{"formula": "La6GeP4", "sg": "Cmcm", "xc": "r²SCAN+rVV10", "electrons per atom (filled shells, La 5d)": 2.0, "electrons per atom (filled shells, La 4f)": 0.1, "band centre from the Fermi level (filled shells, La 4f) [eV]": -1.86, "electrons per atom (filled shells, Ge 4s)": 1.4, "band centre from the Fermi level (filled shells, Ge 4s) [eV]": -7.51, "electrons per atom (filled shells, Ge 4p)": 3.1}
{"formula": "C17H13Cl2NO4", "sg": "P-1", "xc": "r²SCAN+rVV10", "electrons per atom (filled shells, N 2p)": 3.6, "band centre from the valence band top (filled shells, N 2p) [eV]": -4.09, "electrons per atom (filled shells, Cl 3p)": 5.1, "band centre from the valence band top (filled shells, Cl 3p) [eV]": -3.31}
{"formula": "Ba2NpO2(PO4)2", "sg": "C2/m", "xc": "r²SCAN+U", "field gradient Vzz (Ba) [×10²¹ V/m²]": 7.69, "field gradient's asymmetry (Ba)": 0.19, "quadrupole coupling size (Ba) [MHz]": 43.9, "highest NQR line (Ba) [MHz]": 22.1, "field gradient Vzz (P) [×10²¹ V/m²]": -2.91, "field gradient's asymmetry (P)": 0.83}
{"formula": "MgSO4", "sg": "Pnma", "xc": "r²SCAN shifted to the HSE06 gap", "refractive index at 589 nm (along a)": 1.59, "refractive index at 589 nm (along b)": 1.57, "refractive index at 589 nm (along c)": 1.59, "experiment": "MgSO4 (orthorhombic): refractive index 1.56 (at 589 nm, 298 K); MgSO4 (rhombic): refractive index 1.56 (at 589 nm)"}
{"formula": "ordered YMg0.5Zn1.5Ga2", "sg": "P-4m2", "xc": "r2SCAN", "states at the Fermi level [per eV per atom]": 0.23}
{"formula": "Ba3IrO6", "sg": "Fm-3m", "xc": "HSE06", "theoretical band gap [eV]": 1.80}
{"formula": "Sr4MnTi3O12", "sg": "Im-3m", "xc": "r²SCAN+U", "electrons per atom (filled shells, Mn 3d)": 4.8, "band centre from the valence band top (filled shells, Mn 3d) [eV]": -4.10, "electrons per atom (filled shells, Ti 3d)": 1.9, "band centre from the valence band top (filled shells, Ti 3d) [eV]": -3.45, "electrons per atom (filled shells, O 2p)": 5.1, "band centre from the valence band top (filled shells, O 2p) [eV]": -2.35}
{"formula": "Y6Ni2Au", "sg": "Immm", "xc": "r2SCAN", "mean Bader charge (Y) [e]": 1.12, "mean Bader charge (Ni) [e]": -1.97, "mean Bader charge (Au) [e]": -2.76}